Simulation summary

Within r2SCAN with HSE06 band edges, a H interstitial in In3(PO4)2 (I-43d) (Δμ at the growth limit of lowest defect ΔHf) is found to have a defect formation energy at the valence band maximum (q = +1) of -1.21 eV and a defect formation energy at the valence band maximum (q = -1) of 5.55 eV.

PdTe (R3m) was studied in r2SCAN, where its first-neighbor distance r(Pd–Te) equals 2.69 Å.

Within r2SCAN+U, the (10-12) SrZnNiF6 surface (P-31c) (2 F termination above 2 F and ZnNi) is found to have a sphere-integrated magnetic moment of the topmost nickel atoms of 1.71 μ_B.

Mg on La's site in rhombohedral LaOF (R-3m) was studied in HSE06 (remark: further charges may be stable), where its (−1/0) CTL above the VBM equals 0.76 eV and its (−1/0) CTL below the CBM equals 5.09 eV.